First-principles data

compound	symmetry	case	theory	remark	result
the reactant complex of the gas-phase ligand exchange Al(CH3)2Cl + AlCl3 → Al(CH3)Cl2 + Al(CH3)Cl2	-	singlet	ωB97X-D3(BJ)	-	ΔS with respect to the free reactants at 298 K and 1 bar -173.1 J/(mol K); bond length d_Cl–Al of the additional bond between the two reacting species 2.23 angstrom; Mayer bond order of the extra chlorine–aluminum bond connecting the two reactant fragments 0.76; Hirshfeld fragment charge (first reactant) 0.08 e
isolated Li atom on a suspended pristine 1T-ZrS2 monolayer	-	where the atom settles on the sheet	r2SCAN+rVV10	this method missed its lab check	atom–sheet distance, measured from the sheet's mid-plane 2.67 angstrom
polar orthorhombic Hf0.5Zr0.5O2 containing Ge on 3.12% of cation sites and uncompensated V_O on 1.56% of O sites	-	fully relaxed, single Zr16Hf15GeO63 SQS	HSE06 hybrid DFT	not checked against measurements	bulk modulus (Voigt–Reuss–Hill average) 198 GPa; polycrystalline shear modulus in the Hill approximation 106 GPa
α-cristobalite SiO2(101) with 4.9 Q3 silanols (single Si-OH) per nm²	-	reaction O-Si(nPr)Cl2* + H2O → O-SiCl2(OH)* + C3H8 (co-reactant's ligand exchange; following O-H* + Si(nPr)Cl3 → O-Si(nPr)Cl2* + HCl; the grafted Si is bonded to one O of the surface), 1.63 nm² slab cell	transition-state theory on r2SCAN+rVV10	this method missed its lab check on barriers; a higher saddle may lie on the way	log10 of the rate constant in s⁻¹ from the adsorbed state at 300 °C -6.8; log10 of the rate constant in s⁻¹ from the adsorbed state at 400 °C -4.1
(010)-oriented monoclinic HfO2 between two (001)-oriented TiN electrodes with O added at an areal density of 3.7 nm⁻²	-	O atom (bonded to 1 Nb at 1.80 Å and 1 Ti at 1.97 Å with an angle of 122°; bonded to the added Nb; 1.9 Å into the monoclinic HfO2(010) from the electrode's outer plane) at Nb on Hf's site (2.9 Å into the monoclinic HfO2(010) from the electrode's outer plane) in a stack	r2SCAN ΔSCF	atoms' shifts narrowly missed their lab check; one small model of the interface	defect-induced shift in the O 1s binding energy of the same atom 0.47 eV
asymmetric 43.2° grain boundary (5 -8 4)/(-10 -2 1) (Σ35) in fluorite AuAl2	-	-	r2SCAN meta-GGA	not checked against measurements	grain-boundary energy γ_GB 1.02 J/m2
AlH2Cl* → AlHCl* + H* on Al/Rh-terminated RhAl(110)	-	-	harmonic transition-state theory on optB88-vdW//rev-vdW-DF2	the same calculation in rev-vdW-DF2 missed its lab check on barriers; a bond is so stretched that an adsorbate may be little more than its pieces; an earlier saddle may be higher	log10 of the backward rate constant in site⁻¹ s⁻¹ at 300 °C and unit coverages 11.8
monoclinic hafnia	P21/c	interstitial N (N_{i}), each chemical potential set to the energy per atom of the pure element	HSE06 hybrid DFT	a lower state may be missing; the guest may have taken a host atom's site; not checked against measurements	charge-state -3 formation energy (E_F at the VB maximum) 14.53 eV